| Formula | Case | Functional | Remark | C_Q (e²qQ/h) of ¹¹⁵In [MHz] | EFG asymmetry parameter η |
|---|---|---|---|---|---|
| a-InGaZnO4 (cooling rate 270 K/ps) | In atom (bonded to 5 O at 2.03 to 2.24 Å), defect-free, melt-quenched sample 8 | DFT-r2SCAN | such values missed their lab check, which had only other elements; a learned potential made the glass | -305 | 0.81 |